## dissociation of adsorbed SiH4 into adsorbed SiH3 and H on F-precovered Mo(110) (7.1 F atoms per nm²), supercell area of 1.12 nm²
harmonic transition-state theory on r²SCAN+rVV10//rev-vdW-DF2 results
remark: the same calculation in rev-vdW-DF2 missed its lab check on clean surfaces' barriers; the layer rearranges into a higher form than its reference, and a lower one may exist; an adsorbed state may be short-lived
log10 of the reverse rate constant in s⁻¹ at 300 °C, per site at unit coverages: 11.3

## amorphous InGaZnO4 (cooled at 270 K/ps), In atom (bonded to 6 O at 2.09 to 2.35 Å), defect-free, quenched sample 1
LAK on r²SCAN geometries results
remark: such values missed their lab check, which had only other elements; a learned potential made the glass
¹¹⁵In quadrupolar coupling constant C_Q: 124 MHz

## SiO2 (amorphous, 4.1 surface OH per nm²), C atom (in a molecule with no bond to the surface; bonded to 2 C; one of 2 alike) of intact adsorbed 3-hexyne, adsorbate coverage of 0.69 per nm²
HSE06 ΔSCF on r²SCAN+rVV10 geometries results
remark: its lab check passed, but had no case like this; one small patch, and a learned potential made the glass; the surface is metastable, as it has a lower form
C 1s BE (vs. E_vac of the adsorbate-free surface, one-point calibration to experiment): 290.48 eV

## monoclinic HfO2(-111) hydroxylated to 2.3 bridged and 2.3 terminal OH groups/nm², O atom (bonded to H and O; donating an H bond to O) of intact adsorbed H2O2, adsorbate coverage of 0.76 per nm²
r²SCAN ΔSCF on r²SCAN+rVV10 geometries results
remark: not checked against measurements; less sure, as electrons probably drifted into a level that the hole pulls down
chemical shift ΔEb of the O 1s photoelectron line, referred to O attached to H and a second O in gas-phase H2O2: -2.42 eV
final-state (screening) part of the O 1s shift (relative to O bonded to H and O in gaseous H2O2): -2.28 eV